* WC (tungsten carbide) (P-6m2, no. 187), isostructural with WC, stretched biaxially to equal strains in the (10-10) plane, thickness free to change: r2SCAN (remark: past the first instability in r2SCAN) minimum acoustic tensor eigenvalue ρv² under 12% biaxial strain -322.0 GPa, minimum acoustic tensor eigenvalue ρv² under 14% biaxial strain -225.3 GPa
* RuSi (ruthenium monosilicide) (Pm-3m, no. 221), (110)[001] shear superimposed on a constant hydrostatic tensile stress of 2 GPa, other stress components relaxed, stress and strain relative to the hydrostatic state: r2SCAN lowest Christoffel eigenvalue ρv² over all propagation directions at 7% shear strain 77.5 GPa, lowest Christoffel eigenvalue ρv² over all propagation directions at 10.5% shear strain 70.5 GPa
* Pt$_{2}$Si (diplatinum silicide) (I4/mmm, no. 139), [100] tensile deformation with full transverse and shear relaxation: r2SCAN minimum eigenvalue of the acoustic tensor at 9.4% tensile strain 12.5 GPa
* GaN (gallium nitride) (F-43m, no. 216), pure shear stress on the (111) plane in the [11-2] direction: r2SCAN lowest Christoffel eigenvalue ρv² over all propagation directions at 42% shear strain 20.3 GPa
* BN (boron nitride) (P6$_{3}$/mmc, no. 194), layered hexagonal polymorph, sheared along [-12-10] on (10-10) planes, other stresses relaxed: r2SCAN+rVV10 (remark: past the first instability in r2SCAN+rVV10) lowest Christoffel eigenvalue ρv² over all propagation directions at 3.5% shear strain -7.2 GPa, lowest Christoffel eigenvalue ρv² over all propagation directions at 7% shear strain -20.2 GPa, lowest Christoffel eigenvalue ρv² over all propagation directions at 14% shear strain -44.9 GPa, lowest Christoffel eigenvalue ρv² over all propagation directions at 21% shear strain -65.3 GPa, lowest Christoffel eigenvalue ρv² over all propagation directions at 35% shear strain -81.6 GPa